Calculated properties

compound  symmetry  case  method  remark  A_iso(⁷⁵As) [MHz]  b(⁷⁵As) (anisotropic hf term, A∥ = a + 2b) [MHz]
zinc-blende GaAs  F-43m  Ga(As) center, charge +1, spin 3/2, about Td symmetry, nucleus: As with 4 Ga at 2.45 Å, 8.03 Å from the atom with the most spin, mean of 12 alike  DD-PBE0 on HSE06 geometries  the ground state is unsure; the isotropic part lacks core polarization  4.76  2.16